{"formula": "InGaZnO4", "sg": "P2/m", "case": "Mg on Zn's site next to a vacancy of O, an ordered alloy", "xc": "PBE0", "association energy (Mg_{Zn} (q = 0) + V_{O} (q = +2) -> (Mg_{Zn}-V_{O}) (q = +2), energy cost of separating the pair) [eV]": -0.38, "association energy (Mg_{Zn} (q = 0) + V_{O} (q = 0) -> (Mg_{Zn}-V_{O}) (q = 0), energy cost of separating the pair) [eV]": -0.41}
{"formula": "β-N4Si3", "sg": "#176", "case": "Hf-vacancy pair (Hf_{Si}–V_{Si})", "xc": "DFT-HSE06", "remark": "Hf_Si–v_Si(-4) may not be converged; Hf_Si–v_Si can rearrange into a lower defect; some electrons of Hf_Si(-2) may be the host's own; v_Si(-4) may not be converged; v_Si can rearrange into a lower defect", "association energy (n-type limit, E_F = E_c, energy cost of separating the pair) [eV]": 0.59}
{"formula": "anatase (O2Ti)", "case": "Y-Y pair (Y_{Ti}–Y_{Ti})", "xc": "DFT-HSE06", "remark": "the host may rearrange around Y_Ti–Y_Ti(+2); the host may rearrange around Y_Ti(+1)", "association energy (Y_{Ti} (q = +1) + Y_{Ti} (q = +1) -> (Y_{Ti}-Y_{Ti}) (q = +2), energy cost of separating the pair) [eV]": 0.04}
{"formula": "zinc-blende AsGa", "case": "B-Sn pair (B_{Ga}–Sn_{Ga})", "xc": "DFT-HSE06", "association energy (B_{Ga} (q = 0) + Sn_{Ga} (q = +1) -> (B_{Ga}-Sn_{Ga}) (q = +1), energy cost of separating the pair) [eV]": 0.03}